First-principles data

Q: What does HSE06+BSE give for C2H4N2O2 [P21/c, no. 14] (under 1.5 GPa pressure)?
A: The EB of the lowest-lying direct exciton is 1.656 eV and the BSE refractive index at 589 nm is 1.848.